Computed values

We ran r2SCAN meta-GGA on the CaP2(211) surface in I4122 (remark: perhaps lowered by a distortion) and found that its surface energy γ is 0.42 J/m².
When ordered In1.75Ga0.25O3 in C2/c is calculated with r2SCAN meta-GGA, the E_f is -1.86 eV atom⁻¹.
We ran G0W0@r2SCAN (with r2SCAN's spin-orbit coupling added) on AgIn3P2Se2 in P-4m2 and found that its calculated smallest direct gap from G0W0 with spin-orbit coupling is 0.84 eV and its calculated offset of the smallest direct gap above the band gap in G0W0 with SOC is 0.00 eV.
We ran an optimally tuned hybrid (PBE-based, with a spin-orbit correction) on NaLa5Te8 in I-4 and found that its calculated direct–fundamental bandgap difference (optimally tuned hybrid functional) is 0.00 eV.